Computed values

| formula | symmetry | system | theory | result |
|---|---|---|---|---|
| TaWMo₄ | Cmme, orthorhombic | 2:2 superlattice | EAM (force field) | Hill shear modulus 117.0 GPa; Young's modulus (Voigt–Reuss–Hill average) 305.6 GPa; νH 0.306; aggregate compressional wave velocity VP 5.684 km s⁻¹; polycrystalline shear wave velocity 3.008 km s⁻¹; Debye temperature from elastic constants 397.1 K |
| SbAsSSeI2 | P21 | 2 + 2 superlattice | PET-MAD-S 1.6+D3(BJ) (machine-learned potential) | Hill shear modulus 9.16 GPa; Young's modulus (Voigt–Reuss–Hill average) 23.07 GPa; νH 0.260 |